CaPdAlSi (R3m) / vdW-DF3-opt1 / calculated electronic band gap: 0.00 eV
tetragonal BaMoO₄ / DFT (PBEsol) / formation enthalpy: -2.61 eV per atom; vs experimental value: formation enthalpy -372.4 kcal/mol (298 K)